{"formula": "α-cristobalite SiO2(101) slab terminated by 4.9 single Si–OH groups per nm² of surface", "case": "etch step (*O)2Si(OH)2 + H2O(g) → (*O)Si(OH)3 + *OH (H2O breaking the Si-O back bond; once the site has reacted with 1 H2O), simulation cell of 1.63 nm²", "xc": "HSE06-D3(BJ)//r2SCAN+rVV10 with a CCSD(T) cluster correction", "remark": "r2SCAN+rVV10 missed its lab check on barriers; a higher saddle may lie on the way", "activation barrier (from the adsorbed state) [eV]": 1.62, "transition-state energy (relative to the separated reactants) [eV]": 0.90, "reverse barrier [eV]": 1.02}
{"formula": "WSi2", "sg": "I4/mmm", "case": "C11b structure, (110)[1-11] shear, all other stress components relaxed", "xc": "r2SCAN", "true shear stress (at 1.4% shear strain) [GPa]": 2.88, "true shear stress (at 3.5% shear strain) [GPa]": 7.12, "true shear stress (at 7% shear strain) [GPa]": 13.8, "true shear stress (at 10.5% shear strain) [GPa]": 19.7, "true shear stress (at 14% shear strain) [GPa]": 24.4, "true shear stress (at 17.5% shear strain) [GPa]": 27.9}
{"formula": "4H-SiC", "sg": "P6_3mc", "case": "F substituting for C (F_C), 4H structure, off-center F_C(h) with charge -1, phonon scattering by carriers excluded, direction-averaged", "xc": "PBEsol (partly with r2SCAN force constants) + T-matrix and Boltzmann transport", "remark": "the same calculation in r2SCAN missed its lab check on dopants that give free carriers; the defect's scattering is probably a little low; from a small supercell, whose images affect the defect strongly", "lattice thermal conductivity at 300 K (1e17 defects/cm³) [W/(m K)]": 422, "lattice thermal conductivity at 300 K (1e18 defects/cm³) [W/(m K)]": 398, "lattice thermal conductivity at 300 K (1e19 defects/cm³) [W/(m K)]": 294, "lattice thermal conductivity at 300 K (1e20 defects/cm³) [W/(m K)]": 147}
{"formula": "bare TiN(100) slab", "case": "MoO2Br2 adsorbed on a full inhibitor layer of aniline (bound by aniline → C6H6N* + ½ H2; 4.5 per nm²), 1.78 nm² supercell, gas pressure 10 Pa", "xc": "transition-state theory on rev-vdW-DF2//r2SCAN+rVV10", "remark": "not checked against measurements; it binds more strongly between the inhibitors; its electronic state is in doubt; with estimated vibrations", "log10 of the equilibrium fractional coverage by the intact molecule, ignoring reactions (400 °C)": -11.2}